{"compound": "La2SnGe2", "space_group": "P4/mbm", "method": "PBEsol", "density ρ [g/cm^3]": 7.05, "N(E_F) [per eV per atom]": 0.48}